Computed values

Rh4Au2Ni5 (P-1) was studied in HSE06 (remark: doubtful: the cell isn't fully relaxed), where its computed VBM–CBM gap equals 0.0 eV. Within GW (G0W0 from r2SCAN), Sr2Nb2O7 (Cmc21) (-4.5% biaxial strain in the (001) plane) is found to have a computed VBM–CBM gap of 4.9 eV. Experimentally, unstrained Sr2Nb2O7 ((110) layered perovskite, Cmc21) has a band gap of 4.1 eV. YSc2In2N5 (R3m) (+2.25% uniaxial strain along [0001]) was studied in r2SCAN+rVV10, where its computed VBM–CBM gap equals 1.4 eV. BaGe3Te4 (Pm) was studied in evGW0@r2SCAN, where its computed VBM–CBM gap equals 0.9 eV.